Calculated properties

Q: What does r2SCAN+rVV10 give for the reaction Zn-O + NH3 → Zn-NH2 + H-O of one molecule with one Zn-O bond in Zn2SiO4 in the amorphous state (at one 2.01 Å bond picked for a low transition state and for a low product, with the attacked Zn bonded to 4 O, and the leaving O to 1 Si and 2 Zn at angles of 94° and 143° to the bond, before the molecule comes) (remark: a learned potential made the glass)?
A: The net Bader charge of the zinc atom under attack is 1.38 e and the AIM charge on the departing oxygen atom is -1.49 e.